* tetragonal Sc2InS4 (I41/amd): HSE density of states within about 0.4 eV of the Fermi energy 0.288 states/eV per atom
* Ag2PO4 (Fddd), (001) surface, 11.8 Å film: DFT-LDA density of states within about 0.2 eV of the Fermi energy 0.459 states/eV per atom